Simulation summary

monoclinic InAl$_{3}$GaBP$_{6}$ (space group Cm)
functional: HSE06
formation energy: -0.42 eV/atom